Computed values

1. Sc3Ga3WO12 (R3), on the lattice of In3Ga3WO12: hybrid DFT (HSE06) calculated band gap Eg 4.60 eV